Calculated properties

PBEsol on HSE06 geometries run on rutile SnO2, aluminum at the tin position, charge +1, spin 1, about C1 symmetry, nucleus: Sn with 6 O at 2.06 to 2.08 Å, 4.67 Å from the atom with the most spin (remark: not a gapped ground state in this method; the isotropic part lacks core polarization) finished: ¹¹⁹Sn isotropic hyperfine parameter = 18.8 MHz, ¹¹⁹Sn dipolar hyperfine coupling T (A∥ = a_iso + 2T) = -0.47 MHz